Simulation summary

1. Zn$_2$CdMgSe$_4$(010) surface (Cm, monoclinic), 4.1 Å film: r2SCAN+D3(BJ)-ATM EA 3.3 eV
2. SnSi$_7$C$_2$Ge$_6$ (Imm2, orthorhombic), neutral Sn antisite on the Si site (next to 4 Ge), 32-atom cell, from the pure elements: PBEsol formation enthalpy 1.2 eV
3. Sc5Sb4Se (Immm), (010) surface, 8.6 Å film: r2SCAN E$_{surf}$ 0.6 J m⁻²
4. Ir(11-20) surface (R-3m, rhombohedral), 10.8 Å film: HSE06 (remark: doubtful: it includes the strain energy of another functional's geometry) E$_{surf}$ 3.1 J m⁻²
5. CdSrSbBr (R-3m, rhombohedral): HSE06+D3(BJ) computed widest band gap in the vicinity of the Fermi level 1.006 eV, computed energy separation between the highest filled and lowest empty states 1.006 eV
6. TiHf$_2$S$_4$Se$_2$ (C2/m, monoclinic), sheet, 2 layers: r2SCAN+D3(BJ) EA 5.5 eV
7. CaRu2Ga5 (C2/m): r2SCAN+D3(BJ)-ATM DOS within ~0.4 eV of E$_F$ 0.427 states/eV per atom
8. Sn$_2$PtSc$_6$ (P31m, trigonal), neutral Sc monovacancy (14-fold site), 27-atom cell: r2SCAN+SOC DOS within ~0.4 eV of E$_F$ 1.061 states/eV per atom
9. MgCd2HgS4 (Pm), neutral Hg interstitial, 32-atom cell, from the pure elements: r2SCAN+SOC (remark: doubtful: it includes the strain energy of another functional's geometry) formation enthalpy 2.1 eV
10. AlFe$_2$Mn (I4/mmm, tetragonal), Sn incorporated on the Mn sublattice, 1 in 8: BEEF-vdW (remark: doubtful: the moment doesn't fit the electron count, so bands are partly filled on this k-mesh) total spin moment m$_s$ of the cell 1.585 μ_B, maximum atom-resolved spin moment 2.251 μ_B
11. RbSb(010) surface (P2$_1$/c, monoclinic), 17.9 Å film: SevenNet-0 (machine-learned potential) E$_{surf}$ 0.2 J m⁻²
12. PdMgSr (Pnma, orthorhombic): PBEsol DOS within ~0.4 eV of E$_F$ 0.432 states/eV per atom, Voigt–Reuss–Hill shear modulus 23.13 GPa, isotropic Young's modulus in the Voigt–Reuss–Hill (VRH) scheme 59.69 GPa, ν$_{VRH}$ 0.290, longitudinal sound velocity v$_l$ (polycrystalline) 3.953 km s⁻¹, polycrystalline shear wave velocity 2.148 km s⁻¹
13. Cu$_4$Ag$_2$As$_2$Se$_3$S$_5$ (Cm, monoclinic): MACE-MPA-0 (machine-learned potential) polycrystalline shear wave velocity 1.818 km s⁻¹, Debye temperature Θ$_D$ from the average sound velocity 220.2 K
14. AlCoIrTi (F-43m, cubic), Pt incorporated on the Ir sublattice, 1 in 8: PET-OMat-S (machine-learned potential) energy of substitution 0.1 eV
15. ZnCaBaTe$_3$ (Cmcm, orthorhombic), neutral Te monovacancy (5-fold site), 36-atom cell: HSEsol computed widest band gap in the vicinity of the Fermi level 1.874 eV, computed energy separation between the highest filled and lowest empty states 1.874 eV
16. zinc-blende BAs, Cr incorporated on the B sublattice, 1 in 27: r2SCAN length of lattice vector a 4.820 Å, ⟨d$_{NN}$⟩ (dopant site, 4-fold coordination) 2.300 Å, change in average atomic volume 2.274 %
17. Z-phase CrNbN, P incorporated on the N sublattice, 1 in 8: r2SCAN DOS within ~0.4 eV of E$_F$ 0.380 states/eV per atom
18. NiTeO$_4$ (Imma, orthorhombic), neutral O monovacancy (next to 1 Ni and 2 Te), 24-atom cell, from the pure elements: HSE06 (remark: not the ground state; doubtful: it includes the strain energy of another functional's geometry) formation enthalpy 2.6 eV
19. MoPt2Ag (P4/mmm): r2SCAN+SOC DOS within ~0.4 eV of E$_F$ 0.549 states/eV per atom
20. GaSrP (Pnma, orthorhombic): HISS+SOC computed band gap 0.0 eV
21. NbTi$_2$, (001) film, about 13 Å thick: PBEsol E$_{vac}$ − E$_F$ 3.4 eV
22. Nb2CuCS2 (P3m1), Ta substituting for Nb (3-fold site), 1 in 8: HSE06 energy of substitution 0.1 eV
23. Cu$_5$Pt$_4$Co(001) surface (P-1, triclinic), 11.3 Å film: r2SCAN+rVV10 net spin moment 0.3 μ_B/atom
24. Ir$_2$Y$_5$ (P-1, triclinic), Cu incorporated on the Ir sublattice, 1 in 8: r2SCAN DOS within ~0.4 eV of E$_F$ 0.990 states/eV per atom